Computed values

formula	symmetry	theory	remark	net magnetization [μB per atom]
K2EuGeSe5	P2_1/c, #14	r2SCAN+D3	-	0.78
hauerite (MnS2)	-	vdW-DF-cx	-	0.33
AuCu3-type UAl3	-	AM05	in its own antiferromagnetic order	0.00
B2 ScIr	-	HSEsol	-	0.00